First-principles data

1. monoclinic Al8PNAs2Bi2Sb2 [Pm, No. 6]: PBEsol0 (remark: doubtful: it includes the strain energy of another functional's geometry) excess enthalpy over a mechanical mixture of Pm Al4PAsBiSb and Pm Al4NAsBiSb 61.33 meV/atom